CH3CH* + O* -> CH2CH* + OH* on Mo (110)
functional: harmonic transition-state theory on optB88-vdW//rev-vdW-DF2
remark: the same calculation in rev-vdW-DF2 missed its lab check on barriers
log10 of the forward rate constant in s⁻¹ (200 °C, per site at unit coverages): -0.7
log10 of the forward rate constant in s⁻¹ (300 °C, per site at unit coverages): 1.6
log10 of the forward rate constant in s⁻¹ (400 °C, per site at unit coverages): 3.3
log10 of the backward rate constant in s⁻¹ (300 °C, per site at unit coverages): 5.8

the reaction Ru(C2H4)* → Ru* + C2H4* on Ru(0001)
functional: harmonic transition-state theory on optB88-vdW//rev-vdW-DF2
remark: the same calculation in rev-vdW-DF2 missed its lab check on barriers
log10 of the forward rate constant in s⁻¹ (200 °C): 7.7
log10 of the forward rate constant in s⁻¹ (300 °C): 8.6
log10 of the forward rate constant in s⁻¹ (400 °C): 9.3
log10 of the backward rate constant in s⁻¹ (300 °C, per site at unit coverages): 8.4